Computed values

According to r²SCAN, SrF2 (Fm-3m) (fluorite-type structure, in tension along [110], other stresses relaxed) has a separation of the strontium–fluorine neighbours most extended by the load at 0% applied tensile strain of 2.507 Å, a separation of the strontium–fluorine neighbours most extended by the load at 1% applied tensile strain of 2.517 Å, a separation of the strontium–fluorine neighbours most extended by the load at 2.5% applied tensile strain of 2.535 Å, a separation of the strontium–fluorine neighbours most extended by the load at 5% applied tensile strain of 2.566 Å, a separation of the strontium–fluorine neighbours most extended by the load at 7.5% applied tensile strain of 2.601 Å and a separation of the strontium–fluorine neighbours most extended by the load at 10% applied tensile strain of 2.639 Å.